DFT (PBEsol) run on tetragonal SrAg2O2 (strontium silver oxide) (I41/amd) finished: conduction-band effective mass = 0.99 m_e